Formula & Symmetry & Theory & Result \\
\hline
C9H15NO2 & P1 & r2SCAN+rVV10 & hole mass (at 27° from the normal to the bc plane) 4.3 m_e; hole mass (at 2° from [10−1]) 22 m_e \\
KSmP4O12 & C2/c & DFT (r2SCAN) & shear modulus 29.6 GPa; Young's modulus 68.9 GPa; Poisson ratio 0.16; density 3.48 g/cm³; hydrostatic bulk modulus 32.9 GPa; universal anisotropy index 0.54 \\
LiCe2O2S2 & C2/m & DFT (r2SCAN) & magnetisation 0.097 T; spin polarisation at Fermi level 100 % \\
ScPdAuIn & F-43m & DFT (r2SCAN) & elastic constant (C11) 142 GPa; elastic constant (C12) 116 GPa; elastic constant (C44) 58.3 GPa \\
CoNiRh4Ga2 & P4/mmm & DFT (r2SCAN) & volume 13.1 Å³ per atom \\
MgNbPtCu & F-43m & DFT (r2SCAN) & permittivity at 633 nm (ε1) -6.1; permittivity at 633 nm (ε2) 24 \\
C24H26N4O14 & P-1 & r2SCAN+rVV10 shifted to the HSE06 gap & onset of direct absorption at 1 per μm 3.65 eV; calculated onset above band gap 0.01 eV; onset of direct absorption at 10 per μm 4.33 eV; direct absorption at 589 nm 0.00 per μm; efficiency of an ideal solar cell 0.5 μm thick by direct absorption 0.7 % \\
Y3Rh2Ge7 & Cmmm & DFT (r2SCAN) & permittivity at 633 nm (ε1) -0.50; permittivity at 633 nm (ε2) 24 \\
Cs4Pm3BiS8 & R-3m & r2SCAN+rVV10 & mean electron mass 0.58 electron masses \\
Sc2HfGa9 & P4/mmm & DFT (r2SCAN) & interband ε2 (0.5 eV) 103; interband ε2 (0.75 eV) 34; interband ε2 (1 eV) 23; interband ε2 (1.25 eV) 22; interband ε2 (1.5 eV) 28; interband ε2 (2 eV) 31 \\
Ac2MgCoO6 & Fm-3m & r2SCAN+U & mean electron mass 32.00 electron masses \\
HoAuAl & Pnma & DFT (r2SCAN) & volume 20.4 Å³ per atom \\
NiAuGa4 & P4/mmm & DFT (r2SCAN) & plasma frequency 7.03 eV; rms Fermi velocity 9.80 ×10⁵ m/s; resistivity times mean free path 10.3 ×10⁻¹⁶ Ω m²; lowest plasma frequency 5.96 eV; highest plasma frequency 7.50 eV; resistivity times mean free path along best axis 9.20 ×10⁻¹⁶ Ω m² \\
Mg3BiN & C2/m & DFT (r2SCAN) & mean Bader basin volume (Mg) 8.6 Å³; mean Bader basin volume (Bi) 49.5 Å³; mean Bader basin volume (N) 21.8 Å³ \\
C8H6N2O3 & P2_1/c & hybrid DFT (HSE06) & calculated least direct gap 2.85 eV; calculated band gap with spin-orbit coupling 2.81 eV \\
BaN4 & P-1 & DFT (r2SCAN) & reflectance (450 nm) 31 %; reflectance (550 nm) 54 %; reflectance (633 nm) 54 %; reflectance (650 nm) 53 % \\